{"compound": "anti-CdCl2-type Cs2O", "system": "under biaxial strain of -3.6% in the (0001) plane", "method": "DFT (PBE)", "conduction-band effective mass [m0]": 0.46}
{"compound": "MoK2O4", "space_group": "Fd-3m", "method": "DFT (PBEsol)", "remark": "doubtful", "conduction-band effective mass [m0]": 3.96}
{"compound": "InBN2", "space_group": "P3m1", "method": "DFT (PBEsol)", "conduction-band effective mass [m0]": 0.17}
{"compound": "Tl3GeF7", "space_group": "P4/mbm", "system": "+0.8% biaxial strain in the (001) plane", "method": "DFT (r2SCAN)", "conduction-band effective mass [m0]": 0.50}
{"compound": "Li4PCl", "space_group": "R-3m", "system": "under biaxial strain of -1% in the (0001) plane", "method": "DFT-LDA", "conduction-band effective mass [m0]": 0.31}
{"compound": "Hf3Si3N8", "space_group": "R-3m", "method": "DFT (PBEsol)", "conduction-band effective mass [m0]": 0.48}
{"compound": "ordered In0.75Al0.25P0.75As0.25", "space_group": "P3m1", "system": "+1.5% axial strain along [0001] at fixed cross-section", "method": "DFT (PBEsol)", "conduction-band effective mass [m0]": 0.05}
{"compound": "cubic perovskite SnPbO3", "method": "WC", "conduction-band effective mass [m0]": 0.21}